{"formula": "Au2Ru2La5", "sg": "No. 64", "case": "Ru-99 Moessbauer spectrometry", "xc": "DFT (r2SCAN)", "isomer shift against Ru metal (Ru) [mm/s]": 0.13, "quadrupole coupling (Ru) [mm/s]": -0.32, "field gradient Vzz (Ru) [×10²¹ V/m²]": -4.07, "field gradient's asymmetry (Ru)": 0.62}